Computed values

formula  system  method  remark  result
aqueous ligand substitution [MoOF₃(OH)(H₂O)]⁻ + HF → [MoOF₄(H₂O)]⁻ + H₂O  -  PBE0-D3(BJ)/SMD//B3LYP-D4 with 12 explicit outer waters  not checked against measurements, and ωB97M-V/SMD's mean absolute error on binding constants is 1.8 log units  log10(Keq) at T = 25 °C 4.2
the aqueous equilibrium [NbO(OH)3(H2O)2] + C6H6O2 ⇌ [NbO(C6H5O2)(OH)2(H2O)] + 2 H2O  ligand, in any protonation state: catecholate  LC-ωPBE-D3(BJ)/SMD//B3LYP-D4 with no outer waters  not checked against measurements, and ωB97M-V/SMD's mean absolute error on binding constants is 8.1 log units  log10(Keq) at T = 25 °C 3.4
the aqueous equilibrium [Hf(OH)4(H2O)2] + C2H5NO2 ⇌ [Hf(C2H5NO2)(OH)4(H2O)] + H2O  ligand, in any protonation state: glycinate  r²SCAN-D4/SMD//B3LYP-D4 with 12 explicit outer waters  not checked against measurements, and ωB97M-V/SMD's mean absolute error on binding constants is 1.8 log units  log10(Keq) at T = 25 °C 1.2
formation of [Ti(C₆H₅O₃)(OH)₃(H₂O)] from [Ti(OH)₄(H₂O)₂] and C₆H₆O₃ in aqueous solution with release of 2 H₂O  ligand, in any protonation state: maltolate  PBE0-D3(BJ)/SMD//B3LYP-D4 with 12 explicit outer waters  not checked against measurements, and ωB97M-V/SMD's mean absolute error on binding constants is 1.8 log units  log10(Keq) at T = 25 °C 12.6
aqueous ligand substitution [Ge(OH)₅]⁻ + C₂H₅NO₂ → [Ge(C₂H₄NO₂)(OH)₄]⁻ + H₂O  ligand, in any protonation state: glycinate  PBE0-D3(BJ)/SMD//B3LYP-D4 with no outer waters  not checked against measurements, and ωB97M-V/SMD's mean absolute error on binding constants is 8.1 log units  log10(Keq) at T = 25 °C 3.5
the aqueous equilibrium [Ge(HO2)(OH)3(H2O)] + H2O2 ⇌ [Ge(HO2)2(OH)2(H2O)] + H2O  ligand, in any protonation state: peroxide  LC-ωPBE-D3(BJ)/SMD//B3LYP-D4 with no outer waters  not checked against measurements, and ωB97M-V/SMD's mean absolute error on binding constants is 8.1 log units  log10(Keq) at T = 25 °C -3.5
the aqueous equilibrium [AsO2(OH)2]⁻ + C2H5NO2 + H2O ⇌ [As(C2H4NO2)(OH)5]⁻  ligand, in any protonation state: glycinate  PBE0-D3(BJ)/SMD//B3LYP-D4 with 12 explicit outer waters  not checked against measurements, and ωB97M-V/SMD's mean absolute error on binding constants is 1.8 log units  log10(Keq) at T = 25 °C -12.5
complexation reaction [Ge(OH)₄] + C₄H₆O₆ ⇌ [Ge(C₄H₄O₆)(OH)₂(H₂O)] + H₂O in aqueous medium  ligand, in any protonation state: L-tartrate  r²SCAN-D4/SMD//B3LYP-D4 with 12 explicit outer waters  not checked against measurements, and ωB97M-V/SMD's mean absolute error on binding constants is 1.8 log units  log10(Keq) at T = 25 °C 4.0
complexation reaction [Si(OH)₄] + C₃H₆O₃ ⇌ [Si(C₃H₅O₃)(OH)₃] + H₂O in aqueous medium  ligand, in any protonation state: L-lactate  r²SCAN-D4/SMD//B3LYP-D4 with no outer waters  not checked against measurements, and ωB97M-V/SMD's mean absolute error on binding constants is 8.1 log units  log10(Keq) at T = 25 °C -2.7
aqueous ligand substitution [Sb(HO₂)₂(OH)₄]⁻ + H₂O₂ → [Sb(HO₂)₃(OH)₃]⁻ + H₂O  ligand, in any protonation state: peroxide  ωB97M-V/SMD//B3LYP-D4 with 12 explicit outer waters  not checked against measurements, and ωB97M-V/SMD's mean absolute error on binding constants is 1.8 log units  log10(Keq) at T = 25 °C -1.2; standard Gibbs free energy change for the reaction at 25 °C 6.7 kJ/mol
the aqueous equilibrium [MoO2(OH)2(H2O)] + H4SiO4 ⇌ [MoO2(H3SiO4)(OH)(H2O)2]  ligand, in any protonation state: silicate  ωB97M-V/SMD//B3LYP-D4 with 12 explicit outer waters  not checked against measurements, and ωB97M-V/SMD's mean absolute error on binding constants is 1.8 log units  log10(Keq) at T = 25 °C 4.0; standard Gibbs free energy change for the reaction at 25 °C -22.6 kJ/mol
ligand exchange [Sn(OH)₆]²⁻ + C₂H₂O₄ → [Sn(C₂O₄)(OH)₄]²⁻ + 2 H₂O in water  ligand, in any protonation state: oxalate  LC-ωPBE-D3(BJ)/SMD//B3LYP-D4 with no outer waters  not checked against measurements, and ωB97M-V/SMD's mean absolute error on binding constants is 8.1 log units  log10(Keq) at T = 25 °C 24.4
aqueous ligand substitution [Ge(OH)₅]⁻ + C₂H₂O₄ → [Ge(C₂O₄)(OH)₃(H₂O)]⁻ + H₂O  ligand, in any protonation state: oxalate  DLPNO-CCSD(T)/CBS//B3LYP-D4 plus ωB97M-V/SMD solvation with no outer waters  not checked against measurements, and ωB97M-V/SMD's mean absolute error on binding constants is 8.1 log units  log10(Keq) at T = 25 °C 11.3
formation of [NbO(C₂H₆O₇P₂)(OH)(H₂O)₂] from [NbO(OH)₃(H₂O)₂] and C₂H₈O₇P₂ in aqueous solution with release of 2 H₂O  ligand, in any protonation state: 1-hydroxyethane-1,1-diphosphonate  LC-ωPBE-D3(BJ)/SMD//B3LYP-D4 with no outer waters  not checked against measurements, and ωB97M-V/SMD's mean absolute error on binding constants is 8.1 log units  log10(Keq) at T = 25 °C 15.6
[TaO(OH)₄(H₂O)]⁻(aq) + Cl⁻(aq) + H⁺(aq) ⇌ [TaOCl(OH)₃(H₂O)]⁻(aq) + H₂O  -  PBE0-D3(BJ)/SMD//B3LYP-D4 with 12 explicit outer waters  not checked against measurements, and ωB97M-V/SMD's mean absolute error on binding constants is 1.8 log units  log10(Keq) at T = 25 °C 3.8
the aqueous equilibrium [MoO3(OH)]⁻ + C6H8O7 ⇌ [MoO2(C6H6O7)(OH)]⁻ + H2O  ligand, in any protonation state: citrate  r²SCAN-D4/SMD//B3LYP-D4 with 12 explicit outer waters  not checked against measurements, and ωB97M-V/SMD's mean absolute error on binding constants is 1.8 log units  log10(Keq) at T = 25 °C 5.1
formation of [WO(C₂H₂O₃)(OH)₂(H₂O)] from [WO₂(OH)₂(H₂O)₂] and C₂H₄O₃ in aqueous solution with release of 2 H₂O  ligand, in any protonation state: glycolate  ωB97M-V/SMD//B3LYP-D4 with no outer waters  not checked against measurements, and ωB97M-V/SMD's mean absolute error on binding constants is 8.1 log units  log10(Keq) at T = 25 °C 4.5; standard Gibbs free energy change for the reaction at 25 °C -25.6 kJ/mol
aqueous ligand substitution [TeO(OH)₅]⁻ + C₂H₄O₂ → [TeO(C₂H₃O₂)(OH)₄]⁻ + H₂O  ligand, in any protonation state: acetate  r²SCAN-D4/SMD//B3LYP-D4 with no outer waters  not checked against measurements, and ωB97M-V/SMD's mean absolute error on binding constants is 8.1 log units  log10(Keq) at T = 25 °C 0.1
binding of C₂H₄O₂ to [MoO₂(OH)₂(H₂O)] in water to give [MoO₂(C₂H₃O₂)(OH)(H₂O)₂]  ligand, in any protonation state: acetate  ωB97M-V/C-PCM//B3LYP-D4 with no outer waters  not checked against measurements, and ωB97M-V/SMD's mean absolute error on binding constants is 8.1 log units  log10(Keq) at T = 25 °C -0.8
aqueous equilibrium [SbCl(OH)2] + Cl⁻ + H⁺ ⇌ [SbCl2(OH)(H2O)]  -  DLPNO-CCSD(T)/CBS//B3LYP-D4 plus ωB97M-V/SMD solvation with no outer waters and a literature proton hydration energy  not checked against measurements, and ωB97M-V/SMD's mean absolute error on binding constants is 8.1 log units  log10(Keq) at T = 25 °C 7.4
the aqueous equilibrium [CrO2(O2)(H2O)] + H2O2 ⇌ [CrO(O2)2(H2O)] + H2O  ligand, in any protonation state: peroxide  ωB97M-V/SMD//B3LYP-D4 with no outer waters  not checked against measurements, and ωB97M-V/SMD's mean absolute error on binding constants is 8.1 log units  log10(Keq) at T = 25 °C 5.4; standard Gibbs free energy change for the reaction at 25 °C -31.1 kJ/mol
complexation reaction [WO₂(C₃H₃O₄)(OH)(H₂O)] + C₃H₄O₄ ⇌ [WO₂(C₃H₃O₄)₂(H₂O)] + H₂O in aqueous medium  ligand, in any protonation state: malonate  PBE0-D3(BJ)/SMD//B3LYP-D4 with no outer waters  not checked against measurements, and ωB97M-V/SMD's mean absolute error on binding constants is 8.1 log units  log10(Keq) at T = 25 °C -4.1
formation of [Ta(C₃H₄O₃)(OH)₃(H₂O)] from [TaO(OH)₃(H₂O)₂] and C₃H₆O₃ in aqueous solution with release of 2 H₂O  ligand, in any protonation state: L-lactate  ωB97M-V/C-PCM//B3LYP-D4 with no outer waters  not checked against measurements, and ωB97M-V/SMD's mean absolute error on binding constants is 8.1 log units  log10(Keq) at T = 25 °C 10.9
reaction [WO₄]²⁻ + C₂H₅NO₂ ⇌ [WO₃(C₂H₄NO₂)(OH)]²⁻ in aqueous solution  ligand, in any protonation state: glycinate  LC-ωPBE-D3(BJ)/SMD//B3LYP-D4 with no outer waters  not checked against measurements, and ωB97M-V/SMD's mean absolute error on binding constants is 8.1 log units  log10(Keq) at T = 25 °C -0.8